Simulation summary

HSE06 run on Co6Sn5Al (space group Cmmm), +3.6% biaxial strain in the (010) plane finished: net spin moment = 0.5 Bohr magnetons per atom